Calculated properties

Q: What does PET-OMat-S (machine-learned potential) give for MoTaCr2C4 (Pmm2, No. 25) (Pmm2 atomic arrangement with 22% mixed pairs)?
A: The energy relative to the Pmm2 order with 44% unlike pairs is -2.387 meV/atom.

Q: What does HSE06 give for GaAlNAs (Pmm2, No. 25) (Pmm2 atomic arrangement with 67% mixed pairs) (remark: doubtful: it includes the strain energy of another functional's geometry)?
A: The energy relative to the Pmm2 order with 44% unlike pairs is -4.869 meV/atom.